First-principles data

MgGa2GeO6 [C2/c] was studied in hybrid DFT (HSE06), where its theoretical band gap equals 4.1 eV.

NaLa3SiS7 [P6_3] was studied in DFT (r2SCAN), where its mean Bader charge (Na) equals 0.82 e, its mean Bader charge (La) equals 1.96 e, its mean Bader charge (Si) equals 2.71 e and its mean Bader charge (S) equals -1.34 e.